Computed values

[DFT-r2SCAN] trigonal Rb3ScNb2O8 [P-3m1]: Nb quadrupolar coupling constant CQ (absolute value) = 19.5 MHz, highest nuclear quadrupole resonance frequency of niobium = 3.25 MHz
[r²SCAN+rVV10] In3SI7 [P3m1]: S quadrupolar coupling constant CQ (absolute value) = 11.4 MHz, highest nuclear quadrupole resonance frequency of sulfur = 5.72 MHz
[DFT-r2SCAN] ScCo4Ga3 [P4/mmm]: Co quadrupolar coupling constant CQ (absolute value) = 7.40 MHz, highest nuclear quadrupole resonance frequency of cobalt = 1.43 MHz
[r²SCAN+rVV10] KInThBr6 [P-31c]: In quadrupolar coupling constant CQ (absolute value) = 31.5 MHz, highest nuclear quadrupole resonance frequency of indium = 5.25 MHz, zz component of the Th electric-field-gradient tensor in its principal axis system = 5.72 ×10²¹ V/m², EFG asymmetry parameter η at the Th site = 0.00, Th quadrupolar coupling constant CQ (absolute value) = 430 MHz, highest nuclear quadrupole resonance frequency of thorium = 129 MHz
[DFT-r2SCAN] tetragonal BaSr3Ti4O12 [I4mm]: Ti quadrupolar coupling constant CQ (absolute value) = 4.72 MHz, highest nuclear quadrupole resonance frequency of titanium = 0.990 MHz
[r²SCAN+rVV10] rhombohedral CsK2Cu3As2 [R-3m]: K quadrupolar coupling constant CQ (absolute value) = 1.82 MHz, highest nuclear quadrupole resonance frequency of potassium = 0.910 MHz, zz component of the Cu electric-field-gradient tensor in its principal axis system = -8.76 ×10²¹ V/m², EFG asymmetry parameter η at the Cu site = 0.04, Cu quadrupolar coupling constant CQ (absolute value) = 46.6 MHz, highest nuclear quadrupole resonance frequency of copper = 23.3 MHz
[DFT-r2SCAN] orthorhombic Sc2Mn5B4 [Fmmm]: B quadrupolar coupling constant CQ (absolute value) = 1.12 MHz, highest nuclear quadrupole resonance frequency of boron = 0.629 MHz
[DFT-r2SCAN] hexagonal Zr4GaAsN2 [P-6m2]: As quadrupolar coupling constant CQ (absolute value) = 7.89 MHz, highest nuclear quadrupole resonance frequency of arsenic = 3.94 MHz, zz component of the N electric-field-gradient tensor in its principal axis system = -0.18 ×10²¹ V/m², EFG asymmetry parameter η at the N site = 0.00, N quadrupolar coupling constant CQ (absolute value) = 0.088 MHz, highest nuclear quadrupole resonance frequency of nitrogen = 0.066 MHz
[DFT-r2SCAN] Ac2CuSbS5 [Cmc21]: Sb quadrupolar coupling constant CQ (absolute value) = 167 MHz, highest nuclear quadrupole resonance frequency of antimony = 49.3 MHz
[DFT-r2SCAN] tetragonal ZnBe3O4 [I-42m]: O quadrupolar coupling constant CQ (absolute value) = 0.785 MHz, highest nuclear quadrupole resonance frequency of oxygen = 0.217 MHz
[DFT-r2SCAN] hexagonal ScNi3Al2 [P6/mmm]: Ni quadrupolar coupling constant CQ (absolute value) = 7.11 MHz, highest nuclear quadrupole resonance frequency of nickel = 3.80 MHz, zz component of the Al electric-field-gradient tensor in its principal axis system = -2.69 ×10²¹ V/m², EFG asymmetry parameter η at the Al site = 0.00, Al quadrupolar coupling constant CQ (absolute value) = 9.55 MHz, highest nuclear quadrupole resonance frequency of aluminum = 2.86 MHz
[DFT-r2SCAN] VRuB2 [Pmc21]: Ru quadrupolar coupling constant CQ (absolute value) = 72.3 MHz, highest nuclear quadrupole resonance frequency of ruthenium = 19.4 MHz
[r²SCAN+U] RbBaUI6 [P-31c]: Ba quadrupolar coupling constant CQ (absolute value) = 13.6 MHz, highest nuclear quadrupole resonance frequency of barium = 6.82 MHz, zz component of the I electric-field-gradient tensor in its principal axis system = -11.1 ×10²¹ V/m², EFG asymmetry parameter η at the I site = 0.89, I quadrupolar coupling constant CQ (absolute value) = 185 MHz, highest nuclear quadrupole resonance frequency of iodine = 49.7 MHz
[DFT-r2SCAN] monoclinic K2NaHgF6 [P21/c]: Na quadrupolar coupling constant CQ (absolute value) = 4.02 MHz, highest nuclear quadrupole resonance frequency of sodium = 2.07 MHz
[r²SCAN+rVV10] rhombohedral Sc(IO3)3 [R-3]: I quadrupolar coupling constant CQ (absolute value) = 971 MHz, highest nuclear quadrupole resonance frequency of iodine = 290 MHz
[r²SCAN+rVV10] triclinic C17H14ClIO2S [P-1]: I quadrupolar coupling constant CQ (absolute value) = 1801 MHz, highest nuclear quadrupole resonance frequency of iodine = 540 MHz, zz component of the Cl electric-field-gradient tensor in its principal axis system = 34.7 ×10²¹ V/m², EFG asymmetry parameter η at the Cl site = 0.11, Cl quadrupolar coupling constant CQ (absolute value) = 68.6 MHz, highest nuclear quadrupole resonance frequency of chlorine = 34.4 MHz
[DFT-r2SCAN] orthorhombic Sr2CaCu [Cmcm]: Ca quadrupolar coupling constant CQ (absolute value) = 1.15 MHz, highest nuclear quadrupole resonance frequency of calcium = 0.247 MHz, zz component of the Cu electric-field-gradient tensor in its principal axis system = -2.75 ×10²¹ V/m², EFG asymmetry parameter η at the Cu site = 0.64, Cu quadrupolar coupling constant CQ (absolute value) = 14.6 MHz, highest nuclear quadrupole resonance frequency of copper = 7.80 MHz
[r²SCAN+U] infinite-layer CaCuO2: Cu quadrupolar coupling constant CQ (absolute value) = 14.1 MHz, highest nuclear quadrupole resonance frequency of copper = 7.03 MHz, zz component of the O electric-field-gradient tensor in its principal axis system = 11.3 ×10²¹ V/m², EFG asymmetry parameter η at the O site = 0.38, O quadrupolar coupling constant CQ (absolute value) = 6.99 MHz, highest nuclear quadrupole resonance frequency of oxygen = 2.04 MHz
[DFT-r2SCAN] Ca2NiIrSb2 [Ibam]: Ni quadrupolar coupling constant CQ (absolute value) = 15.7 MHz, highest nuclear quadrupole resonance frequency of nickel = 8.09 MHz, zz component of the Sb electric-field-gradient tensor in its principal axis system = -7.94 ×10²¹ V/m², EFG asymmetry parameter η at the Sb site = 0.13, Sb quadrupolar coupling constant CQ (absolute value) = 104 MHz, highest nuclear quadrupole resonance frequency of antimony = 31.2 MHz
[DFT-r2SCAN] tetragonal Ca2RhCuN [P4/mmm]: N quadrupolar coupling constant CQ (absolute value) = 1.50 MHz, highest nuclear quadrupole resonance frequency of nitrogen = 1.12 MHz
[r²SCAN+rVV10] orthorhombic In2GaBi2 [Ibam]: Ga quadrupolar coupling constant CQ (absolute value) = 14.2 MHz, highest nuclear quadrupole resonance frequency of gallium = 7.98 MHz, zz component of the Bi electric-field-gradient tensor in its principal axis system = -15.3 ×10²¹ V/m², EFG asymmetry parameter η at the Bi site = 0.68, Bi quadrupolar coupling constant CQ (absolute value) = 156 MHz, highest nuclear quadrupole resonance frequency of bismuth = 24.9 MHz
[DFT-r2SCAN] orthorhombic TbNiGa2 [Cmcm]: Ga quadrupolar coupling constant CQ (absolute value) = 27.4 MHz, highest nuclear quadrupole resonance frequency of gallium = 13.7 MHz
[r²SCAN+rVV10] CsUTe2Cl [P21/m]: Cl quadrupolar coupling constant CQ (absolute value) = 6.05 MHz, highest nuclear quadrupole resonance frequency of chlorine = 3.33 MHz
[r²SCAN+rVV10] triclinic C20H15I2NO [P-1]: N quadrupolar coupling constant CQ (absolute value) = 4.36 MHz, highest nuclear quadrupole resonance frequency of nitrogen = 3.34 MHz
[r²SCAN+U] monoclinic Ba3HfV2O9 [C2]: V quadrupolar coupling constant CQ (absolute value) = 3.72 MHz, highest nuclear quadrupole resonance frequency of vanadium = 0.792 MHz
[DFT-r2SCAN] trigonal Au6In2Ga [P-3m1]: Ga quadrupolar coupling constant CQ (absolute value) = 49.6 MHz, highest nuclear quadrupole resonance frequency of gallium = 24.8 MHz
[r²SCAN+rVV10] orthorhombic Sr2Ge2Bi [Cmmm]: Ge quadrupolar coupling constant CQ (absolute value) = 52.6 MHz, highest nuclear quadrupole resonance frequency of germanium = 8.77 MHz, zz component of the Bi electric-field-gradient tensor in its principal axis system = 104 ×10²¹ V/m², EFG asymmetry parameter η at the Bi site = 0.01, Bi quadrupolar coupling constant CQ (absolute value) = 1058 MHz, highest nuclear quadrupole resonance frequency of bismuth = 176 MHz
[DFT-r2SCAN] monoclinic CoInCrS3 [P21/m]: In quadrupolar coupling constant CQ (absolute value) = 72.8 MHz, highest nuclear quadrupole resonance frequency of indium = 11.4 MHz, zz component of the Cr electric-field-gradient tensor in its principal axis system = 0.59 ×10²¹ V/m², EFG asymmetry parameter η at the Cr site = 0.56, Cr quadrupolar coupling constant CQ (absolute value) = 2.13 MHz, highest nuclear quadrupole resonance frequency of chromium = 1.12 MHz
[r²SCAN+rVV10] monoclinic ThPo2I2 [C2/m]: I quadrupolar coupling constant CQ (absolute value) = 260 MHz, highest nuclear quadrupole resonance frequency of iodine = 69.4 MHz
[r²SCAN+rVV10] BaCaBiH [P4/nmm]: Ca quadrupolar coupling constant CQ (absolute value) = 0.329 MHz, highest nuclear quadrupole resonance frequency of calcium = 0.071 MHz, zz component of the Bi electric-field-gradient tensor in its principal axis system = 10.4 ×10²¹ V/m², EFG asymmetry parameter η at the Bi site = 0.00, Bi quadrupolar coupling constant CQ (absolute value) = 106 MHz, highest nuclear quadrupole resonance frequency of bismuth = 17.6 MHz
[DFT-r2SCAN] Sc8Ge3AsTe4 [R-3m]: As quadrupolar coupling constant CQ (absolute value) = 1.49 MHz, highest nuclear quadrupole resonance frequency of arsenic = 0.744 MHz
[r²SCAN+U] trigonal Ac3NiGa2O9 [P-3m1]: Ga quadrupolar coupling constant CQ (absolute value) = 1.72 MHz, highest nuclear quadrupole resonance frequency of gallium = 0.861 MHz